Computed values

At the PBEsol level, HfSiC₂ (space group P3m1, trigonal) shows a formation energy of -0.09 eV per atom. According to PBEsol, β-InGaO₃ has a formation energy of -1.81 eV per atom. At the rev-vdW-DF2 level, MnTiI₆ (space group R3, rhombohedral) shows a formation energy of -0.93 eV per atom. According to PBEsol, In6SbAs4P (space group Cm) has a formation energy of -0.16 eV per atom.